Computed values

formula; symmetry; functional; result
Cu1 Mo8; I4/mmm, no. 139; EAM (force field); "Hill-averaged shear modulus GH 111.2 GPa; aggregate Young's modulus Y (VRH) 286.2 GPa; second-order elastic constant C11 374.2 GPa; second-order elastic constant C12 145.7 GPa; second-order elastic constant C13 144.2 GPa; second-order elastic constant C33 401.3 GPa"
P1 Ta1 Ti1; Pnma, no. 62; PET-OMat-S (machine-learned potential); "Hill-averaged shear modulus GH 111.7 GPa; aggregate Young's modulus Y (VRH) 279.3 GPa; Poisson's ratio from the Hill-averaged bulk and shear moduli 0.250; vL (polycrystal) 5.906 km/s; S-wave velocity of the polycrystalline material 3.408 km/s; elastic Debye temperature θD 457.2 K"
Al7 Ir5; P3m1, no. 156; SevenNet-0 (machine-learned potential); "Hill-averaged shear modulus GH 53.13 GPa; aggregate Young's modulus Y (VRH) 147.9 GPa; second-order elastic constant C11 272.1 GPa; second-order elastic constant C12 192.8 GPa; second-order elastic constant C13 183.0 GPa; second-order elastic constant C33 423.8 GPa"
Al1 C4 W2 Zr1; C2/m, no. 12; SevenNet-0 (machine-learned potential); "Hill-averaged shear modulus GH 35.37 GPa; aggregate Young's modulus Y (VRH) 102.2 GPa; Poisson's ratio from the Hill-averaged bulk and shear moduli 0.444; vL (polycrystal) 5.936 km/s; S-wave velocity of the polycrystalline material 1.879 km/s; elastic Debye temperature θD 285.9 K"